Computed values

With r2SCAN, we obtain for a Ga atom (neighbours O at 1.83, 1.84 and 1.89 Å; nearest metal Zn at 2.96 Å; 1.78 Å from the defect) with the most spin in its sphere at an O vacancy (charge +1; the missing O was bonded to 1 Ga and 2 Zn; nearest metals Ga at 1.8 Å, Zn at 1.9 Å, Zn at 2.6 Å, Zn at 2.8 Å and Zn at 2.9 Å) in amorphous GaZnO_x (Ga/Zn = 1/5) (remark: a learned potential made the glass; this form is never the stable one in HSE06) a s-projected atomic spin population (PAW sphere) of 0.088 electrons, a p-projected spin density integrated over the atomic PAW sphere of 0.096 electrons and a d component of the site-projected spin magnetisation (PAW sphere) of 0.008 electrons.
Calculations on HCOOH* → HCOO* + H* on Mo(110) already carrying 2.7 × 10¹⁴ CH2CHCH2/cm² (A = 1.12 nm²) with harmonic transition-state theory on RPBE//rev-vdW-DF2 (remark: the barrier may be too high, as the path starts above the reactants' lowest state; any barrier to entering the layer is left out) yield a base-10 logarithm of the reaction probability per incident gas molecule at 300 °C, if not blocked by the layer of -3.4.
With rev-vdW-DF2//r2SCAN+rVV10, we obtain for the etch step (*NH)(*O)SiF2 + HCl(g) → (*O)SiClF2···*NH2 (HCl adding across the Si-N back bond; once the site has reacted with 1 HF) on amorphous Si2N2O with 1.7 NH2, 3.4 OH and 3.4 NH per nm² (at the Si that starts bonded to F at 1.58, F at 1.60, O at 1.62 and N at 1.68 Å, 1.18 nm² cell) (remark: not checked against measurements; its edge-sharing tetrahedra may be unusually reactive; one patch of a glass that a learned potential made; one site of one small amorphous model; other bonds change too; the surface is metastable, as it has a lower form) a ΔE_rxn from isolated reactants to product of -0.35 eV.
Calculations on the reaction Si2H6(g) → SiH3* + SiH3* (dissociative adsorption) at the two atoms of one dimer (bare Ge and bare Ge) on otherwise H-covered Si(001)-2×1 (2.36 nm² cell) with transition-state theory on r2SCAN+rVV10 (remark: this method missed its lab check on barriers) yield a log10 k_ads→TS (k in s⁻¹) at 800 °C of 8.5 and a log10 k_ads→TS (k in s⁻¹) at 1000 °C of 9.1.
Calculations on SiF2I* on Si-terminated Mo3Si(110) with rev-vdW-DF2 yield a d_min(Si–Mo), adsorbate Si to surface Mo of 2.49 Å, a d_min(I–Mo), adsorbate I to surface Mo of 2.93 Å, an intra-adsorbate F–Si bond length of 1.61 Å and an intra-adsorbate Si–I bond length of 2.71 Å.
With PBEsol, we obtain for zinc-blende-type AlN alloyed with Mg and Zr at cation fractions of 4.17% and 4.17%, respectively (zero external stress, random alloy modelled by one Al44Mg2Zr2N48 SQS) (remark: not checked against measurements) a ΔE relative to wurtzite of 61.9 meV per formula unit.
With ωB97M-V//ωB97X-D3(BJ), we obtain for the gas-phase dissociation CoMe(CO)3 → Co(CO)3 + CH3 (remark: not checked against measurements; the double hybrid and the other functionals disagree; a ground state's spin is unsure) a bond dissociation energy at 0 K of 1.60 eV.
Calculations on t-phase ZrO2 (space group P42/nmc) with 18.8 cation% Sn (zero external stress, random alloy modelled by one Zr26Sn6O64 SQS) with r2SCAN+rVV10 (remark: not checked against measurements) yield a smallest of the three pseudocubic lattice parameters of 5.086 Å, an intermediate-length cell edge in the pseudocubic setting of 5.088 Å and a longest cell edge in the pseudocubic setting of 5.256 Å.
Calculations on gaseous MgBr2 (name: magnesium dibromide) with B2GP-PLYP-D3(BJ)//ωB97X-D3(BJ) (remark: not checked against measurements) yield an adiabatic ionization energy (AIE) of 10.39 eV, an EA_vert of 0.53 eV, an adiabatic electron affinity (EA_a) of 1.15 eV and a vertical detachment energy of the anion of 1.90 eV.
Calculations on the fragmentation of adsorbed SiCl3OH into SiCl3 and OH adspecies on Si-terminated Mo5Si3(110) with rev-vdW-DF2 (remark: not checked against measurements) yield a reaction energy at infinite separation of the adsorbed species of -0.79 eV.
Calculations on the third activated complex of the reaction in which H2SO4 splits the silicon–oxygen bond of Si(OH)2F-OSiH3 (a cluster mimicking SiO2) in aqueous solution (3 further explicit waters, etchant at 1 mol/L, its parts already together, associative path; at this point: Si-O breaks) with ωB97M-V/SMD//B3LYP-D4 yield a Wiberg bond index of the Si–O bond to the leaving group of 0.22, an IAO atomic charge at the Si centre of 1.96 e and an IAO charge q(O) of the leaving atom of -0.86 e.
Calculations on an ordered monolayer of the thiol C8H18S (R-SH → RS* + ½ H2, R = octyl) on pristine Ta(110) (molecular coverage 3.72 nm⁻², 2 per periodic cell) with r2SCAN+rVV10 on rev-vdW-DF2 geometries (remark: not checked against measurements) yield an energy of reaction per attached molecule starting from the unfunctionalised substrate and the gas (negative if downhill) of -3.71 eV and a work function of the unfunctionalized surface of 5.01 eV.
Calculations on the reaction Al(CH3)3* → Al(CH3)2* + CH3* on Al/Ni-terminated NiAl(110) precovered with 1.2 iPr-amd per nm² (1.64 nm² cell, iPr-amd: N,N'-diisopropylacetamidinate) with harmonic transition-state theory on r2SCAN+rVV10//rev-vdW-DF2 (remark: the same calculation in rev-vdW-DF2 missed its lab check on clean surfaces' barriers; the saddle has no imaginary mode on a rigid slab; may be too fast, as any rise to the separated fragments isn't counted) yield a log10 k_fwd (s⁻¹) at 200 °C of 13.0, a log10 k_fwd (s⁻¹) at 300 °C of 13.0, a log10 k_fwd (s⁻¹) at 400 °C of 13.0 and a base-10 logarithm of the reaction probability per incident gas molecule at 300 °C, if not blocked by the layer of -0.1.
Calculations on an O atom (bonded to 1 In and 2 Zn at 1.90 to 2.09 Å) in amorphous phase of InGaZnO4 (3 K/ps quench) (melt-quench model no. 7, without defects) with r2SCAN (remark: such values missed their lab check; a learned potential made the glass; the sign means little, as η is near 1) yield a ¹⁷O quadrupolar coupling constant C_Q of 4.31 MHz and a quadrupolar asymmetry of 0.97.
Calculations on the vapor-phase elimination of atomic Cl from NbF3Cl2 to give NbF3Cl with PBE0-D3(BJ)//ωB97X-D3(BJ) (remark: not checked against measurements) yield a bond dissociation energy at 0 K of 3.42 eV.
Calculations on O vacancy near the amorphous HfO2/amorphous In3GaZn2O8 interface (1.2 Å deep in a-In3GaZn2O8, measured from interface 1) with HISS (remark: one site in one model; shallow levels aren't counted; the defect moves or rebonds away from this site; a lower structure may be missing) yield a q(EF = E_VBM), a-In3GaZn2O8 of 2 e and a stable charge state with the Fermi level at the conduction band minimum of a-In3GaZn2O8 of 0.00 e.
With r2SCAN+rVV10, we obtain for a gain peak (mostly the umbrella of CH3 bonded to Si) in the infrared difference spectrum (after less before, reacting groups only, field normal to the surface, 20 cm-1 line width) of the step Ge-H* + SiMe3(NMe2) → Ge-SiMe3* + HNMe2 on H-passivated Ge(100)-2×1 surface made up of H–Ge–Ge–H dimers (simulation cell of 1.3 nm²) (remark: not checked against measurements; this method's intensities are noisy on Si and Ge, and weak ones by twofold or more; the product may have lower forms) an infrared intensity per cell of a single line as high as the gain peak of 6.4 km/mol.
Calculations on the reaction 15 Ni2Si(s) + Ni(Me-amd)2(g) → Ni31Si12(s) + Si3N4(s) + 7/2 C(s) + 9/2 CH4(g) (Me-amd: N,N'-dimethylacetamidinate) with r2SCAN+rVV10//rev-vdW-DF2 (remark: this method missed its lab check, putting depositions too far uphill) yield a reaction energy (electronic) of -9.16 eV, a Gibbs reaction energy at 200 °C, all gases at 1 bar each of -11.00 eV, a Gibbs reaction energy at 300 °C, all gases at 1 bar each of -11.30 eV and a Gibbs reaction energy at 400 °C, all gases at 1 bar each of -11.60 eV.
Calculations on an In atom (neighbours O at 2.13, 2.15, 2.18, 2.18, 2.22 and 2.24 Å; nearest metal Zn at 2.97 Å; 2.58 Å from the defect) at interstitial H (charge 0; as H on metal; nearest metals Zn at 1.7 Å, Zn at 2.2 Å, Zn at 2.6 Å, In at 2.6 Å and Zn at 2.6 Å) in amorphous In-Zn oxide (In:Zn = 1:5) with r2SCAN (remark: a learned potential made the glass; this form is never the stable one in HSE06) yield a s-projected atomic spin population (PAW sphere) of -0.002 electrons, a p-projected spin density integrated over the atomic PAW sphere of -0.003 electrons and a d component of the site-projected spin magnetisation (PAW sphere) of -0.001 electrons.
Calculations on the reactant complex of the gas-phase ligand exchange Ir(MeCp)(chd) + Al(CH3)3 → Ir(CH3)(chd) + Al(MeCp)(CH3)2 (singlet; chd: 1,3-cyclohexadiene) with ωB97M-V//ωB97X-D3(BJ) (remark: not checked against measurements) yield an enthalpy minus the summed enthalpies of the isolated reactants, all at 298 K of -29.4 kJ/mol.
With transition-state theory on r2SCAN+rVV10, we obtain for the reaction [C5H7O2]* + Ru(cymene)(chd) → [C5H7O2]Ru(cymene)* + chd (Ru(cymene)(chd) = (1,3-cyclohexadiene)(p-cymene)ruthenium) at a full inhibitor layer of acetylacetone (enol) (bound by Hacac → C5H7O2* + ½ H2; 2.5 per nm²) on bare Ru(0001) surface (1.57 nm² supercell, gas pressure 10 Pa) (remark: not checked against measurements; from a constrained structure, not a true saddle; the products lie above the transition state; with estimated vibrations) a lg(A/s⁻¹) for the forward reaction of the adsorbed reactant, T = 250 °C of 12.3 and a log k (base 10, k in s⁻¹) for the surface reaction from the adsorbed state at 250 °C of -10.7.
With r2SCAN on r2SCAN+rVV10 geometries, we obtain for a surface Co atom (bonded to H and 9 Co; level with the adsorbate-free surface's top heavy atom; one of 2 alike) beside reacted Si2H6 (split into H4Si2 (on Co) and 2 × H (on Co)) on pristine Co(0001) (at a coverage of 1.19/nm²) (remark: other products may be lower) a Q_Bader of Co (ground state) of 0.08 e, a Bader charge of Co with the core hole (hole charge included) of -0.05 e, a ground-state local spin moment of Co of 1.87 Bohr magnetons and a Co atomic spin moment (core-hole state) of 0.50 Bohr magnetons.
With r2SCAN, we obtain for indium at the coincidence-site-lattice interface between copper (111) and tantalum-terminated rock-salt TaN(111) (A = 0.72 nm² per solute, coincidence lattice of 13:9 surface meshes, azimuthal rotation 13.9°, TaN strained by -2.3% and -2.3%) (remark: not checked against measurements; an idealized interface, with no sites tried inside the TaN; the partner has distorted) a segregation energy at the most stable site, relative to a substitutional site in bulk Cu (negative = favorable segregation) of -0.28 eV.
With optB88-vdW//rev-vdW-DF2, we obtain for CH2NH(ads) → CH2(ads) + NH(ads) on C49-TiSi2(021) (Si termination, a < c < b) (remark: the same calculation in rev-vdW-DF2 missed its lab check; the surface itself rearranges) a transition-state energy relative to the adsorbed reactant of 0.80 eV.